First-principles data

GGA-PBEsol run on perovskite KTaO3, (110) film at 0% biaxial strain, space group Pm-3m, pseudocubic axes a ≤ b, single domain at 0 K and fixed strain (remark: the same calculation in r2SCAN+rVV10 missed its lab check; the soft mode is very sensitive to the pseudopotentials) finished: lowest principal static k-value = 302, middle principal value of the diagonalised static permittivity tensor = 316, highest principal value of the static permittivity tensor = 327
r²SCAN+rVV10 with PBEsol's Born charges and ε∞ run on perovskite SrZrO₃ with 2 substitutional Er_Zr and 1 V_O in 8 formula units, most favorable arrangement found, cell and ions relaxed, space group Pm, pseudo-cubic axes with a ≤ b ≤ c, monodomain fixed-strain response at 0 K (remark: this method missed its lab check; the cell is polar, so this may be a frozen ferroelectric's response) finished: lowest principal static k-value = 26.2, middle principal value of the diagonalised static permittivity tensor = 29.1, highest principal value of the static permittivity tensor = 35.5